First-principles data

[r²SCAN] InSc₃N₄ (space group Pm3̄m, #221): E_form = -1.61 eV/atom
[WC] Ga₃YN₄ (space group Pm3̄m, #221) (remark: doubtful: it includes the strain energy of another functional's geometry): E_form = -0.35 eV/atom
[PBEsol] AlGa4P3As2 (space group R3m): E_form = -0.39 eV/atom
[PBE+U] Ni₂Mg₂OF₆ (space group Fd3̄m, #227): E_form = -2.73 eV/atom
[LDA] Ta₂LiNaO₆ (space group Pmm2, #25): E_form = -2.98 eV/atom
[PBE] SnGeSe4 (space group Cmmm): E_form = -0.03 eV/atom
[PBEsol] Ga₂NAs (space group P3m1, #156) (remark: doubtful: it includes the strain energy of another functional's geometry): E_form = -0.12 eV/atom
[MACE-MPA-0 (machine-learned potential)] Ni₄SeTe₃ (space group P6̄m2, #187): E_form = -0.20 eV/atom
[LDA] SnCuAg₂ (space group P2₁/m, #11) (remark: doubtful: it includes the strain energy of another functional's geometry): E_form = 0.08 eV/atom
[PBEsol] Ge₃Sn (space group Cmmm, #65): E_form = 0.16 eV/atom
[PBEsol] Nb₃TaAs₂P₂ (space group Pmm2, #25): E_form = -0.89 eV/atom
[PW91] LuSbO4 (space group P21212) (remark: doubtful: it relaxed to a cell whose proportions differ from the given one's by over 8%): E_form = -2.31 eV/atom
[PBEsol] Zn₄SnMgO₆ (space group P3m1, #156) (remark: doubtful: it includes the strain energy of another functional's geometry): E_form = -1.61 eV/atom
[PBE] ZrSnSe₄ (space group I4̄, #82): E_form = -0.64 eV/atom
[LDA] barium sulfite (BaSO₃) (space group P2₁/m, #11): E_form = -2.68 eV/atom; vs experiment: formation enthalpy = -282.5 kcal/mol, or -2.45 eV/atom (298 K)
[LDA] InCuF₂Cl₂ (space group P4mm, #99) (remark: doubtful: it relaxed to a cell whose proportions differ from the given one's by over 8%): E_form = -1.52 eV/atom
[MACE-MPA-0+D3(BJ) (machine-learned potential)] AlScN₂ (space group P3m1, #156): E_form = -1.60 eV/atom
[LDA] Pt₂VSi₃ (space group Pmc2₁, #26): E_form = -0.69 eV/atom
[MACE-MPA-0 (machine-learned potential)] A15 PtNb₃: E_form = -0.43 eV/atom
[LDA] SnSiO₃ (space group R32, #155) (remark: doubtful: it includes the strain energy of another functional's geometry): E_form = -2.03 eV/atom
[r2SCAN+rVV10] PbGe₂C (space group P3m1, #156): E_form = 0.46 eV/atom
[LDA] W₄S₃Se₅ (space group P3m1, #156): E_form = -0.79 eV/atom
[revTPSS] Ge2Ga2Se5 (space group P-3m1) (remark: doubtful: it includes the strain energy of another functional's geometry): E_form = -0.36 eV/atom
[RPBE] LiLaHfZrO6 (space group I-4): E_form = -3.09 eV/atom
[vdW-DF-C09] AlGaB₂N₄ (space group R3m, #160) (remark: doubtful: it includes the strain energy of another functional's geometry): E_form = -1.07 eV/atom
[PBE] Re₆SiGeC₂ (space group P4/mmm, #123): E_form = 0.50 eV/atom
[vdW-DF2] TaTiC₂ (space group R3̄m, #166): E_form = -0.83 eV/atom
[AM05] MoNbN₂ (space group P3m1, #156) (remark: doubtful: it includes the strain energy of another functional's geometry): E_form = -1.04 eV/atom
[PBE] ZnLi₂ (space group P6/mmm, #191): E_form = -0.14 eV/atom
[RPBE] LaAu3GaAl (space group P2/m): E_form = -0.60 eV/atom
[PBE] Zn₅Mg₃Te₈ (space group Pm, #6) (remark: doubtful: it includes the strain energy of another functional's geometry): E_form = -0.59 eV/atom
[r²SCAN] δ-niobium mononitride: E_form = -1.11 eV/atom; vs experiment: NbN (hexagonal): formation enthalpy = -56.8 kcal/mol, or -1.23 eV/atom